Calculated properties

According to r2SCAN, NbRhGa (P6_3/mmc) has an abs. cross section per particle volume (small sphere in water, 400–700 nm) of 10 μm²/μm³ and an abs. cross section per particle volume (small sphere in water, 700–1350 nm) of 3.3 μm²/μm³.